{"formula": "MgBF5", "sg": "C2/c", "xc": "r²SCAN+rVV10", "bulk elastic modulus [GPa]": 39}
{"formula": "W3LiO9F", "sg": "Cc", "xc": "DFT-r2SCAN", "bulk elastic modulus [GPa]": 113}
{"formula": "Sr3GeTe", "sg": "Pnma", "xc": "r²SCAN+rVV10", "bulk elastic modulus [GPa]": 27}
{"formula": "MgIn3SiAs4P", "sg": "C222", "xc": "DFT-r2SCAN", "bulk elastic modulus [GPa]": 62}
{"formula": "Zr8Cu3N12", "sg": "R-3m", "xc": "DFT-PBEsol", "bulk elastic modulus [GPa]": 175}
{"formula": "CdSmRaPSe2", "sg": "Cmcm", "xc": "DFT-r2SCAN", "bulk elastic modulus [GPa]": 44}
{"formula": "BaRu2Ga6", "sg": "I4/mmm", "xc": "DFT-r2SCAN", "bulk elastic modulus [GPa]": 83}
{"formula": "Hf3N2Te", "sg": "P63/mmc", "xc": "DFT-r2SCAN", "bulk elastic modulus [GPa]": 190}